When K at an interstitial site in ordered Ge0.25Si0.75 (P-4m2) (chemically ordered alloy) is calculated with DD-RSH-CAM + a hydrogenic model with r2SCAN's band mass (remark: a lower state may be missing; this method missed its lab check), the transition level above valence band (+1/0) is 0.87 eV and the transition level below conduction band (+1/0) is 0.03 eV.

When an extra Al atom in fluorosilicate glass (SiOF) with 7% F (charge +1, mean over cells) is calculated with HSE06 on r2SCAN geometries (remark: not checked against measurements; the glass is a bond-switching model), the barrier to migrate 10 Å from its lowest site is 2.57 eV.

We ran LAK on r2SCAN geometries on an O atom (neighbours Ga at 1.84 Å (which has 4 O), In at 2.08 Å (5 O), In at 2.23 Å (6 O); 3.3 Å from the defect) at an O vacancy holding one H (charge 0; as H on metal; the missing O was bonded to 2 In, 1 Ga and 1 Zn; nearest metals Zn at 1.9 Å, Ga at 2.0 Å, In at 2.1 Å, In at 2.2 Å and Ga at 3.7 Å) in amorphous In-Ga-Zn oxide (In:Ga:Zn = 3:1:2) (remark: a learned potential made the glass; it may ionize in a larger cell; this form is never the stable one in HSE06) and found that its net s spin on the atom (in its PAW sphere) is 0.006 electrons and its net p spin on the atom (in its PAW sphere) is 0.035 electrons.

When the complex formed by a P substitutional on Si and H at an interstitial site in 3C-SiC (F-43m) (most favourable atomic arrangement for each defect charge) is calculated with DD-r2SCAN (remark: the pair may not be bound; not checked against measurements), the transition level above valence band (+2/0) is 1.47 eV, the pressure coefficient of the transition level's height above the valence band (+2/0) is -1 meV/GPa and the pressure coefficient of the transition level's depth below the conduction band (+2/0) is -1 meV/GPa.

We ran transition-state theory on r2SCAN+rVV10 on tetrakis(dimethylamido)hafnium adsorbed on clean Pt(111) (lateral cell area 1.07 nm², under 10 Pa of gas) (remark: its electronic state is in doubt) and found that its log10 of the equilibrium fractional coverage by the intact molecule, ignoring reactions (250 °C) is 0.0.

We ran scalar-relativistic r2SCAN on the vanadium–krypton neutral-atom pair in isolation (lowest-lying state found, rV(r)/(Z_1Z_2) in atomic units) (remark: not checked against measurements) and found that its screening function (0.25 Å apart) is 0.184, its screening function (0.3 Å apart) is 0.145, its screening function (0.35 Å apart) is 0.117, its screening function (0.4 Å apart) is 0.0915, its screening function (0.45 Å apart) is 0.0724 and its screening function (0.5 Å apart) is 0.0585.

We ran ωB97M-V without VV10//ωB97X-D3(BJ) on gaseous MoF4 (name: molybdenum tetrafluoride) (remark: not checked against measurements) and found that its mean static electronic polarizability is 5.59 Å³.

We ran HSE06 (partly with r2SCAN force constants) + T-matrix and Boltzmann transport on an In substitutional on Ga in GaSb (neutral charge state, defect density 1×10²⁰ cm⁻³) (remark: the same calculation in r2SCAN missed its lab check) and found that its mean phonon-defect scattering rate from the force-constant change alone (0.5 THz) is 0.0062 ns⁻¹, its mean phonon-defect scattering rate from the force-constant change alone (1 THz) is 0.16 ns⁻¹, its mean phonon-defect scattering rate from the force-constant change alone (1.5 THz) is 6.9 ns⁻¹, its mean phonon-defect scattering rate from the force-constant change alone (2 THz) is 16 ns⁻¹ and its mean phonon-defect scattering rate from the force-constant change alone (3 THz) is 1.1 ns⁻¹.